DFT results

Q: What does DFT (r2SCAN) give for Zr6FeAu2 [P-62m]?
A: The density of states at the Fermi energy including spin-orbit interaction is 1.04 per eV per atom.

Q: What does DFT (r2SCAN) give for Y2CuAu3Ge4 [P-4m2]?
A: The density of states at the Fermi energy including spin-orbit interaction is 0.32 per eV per atom.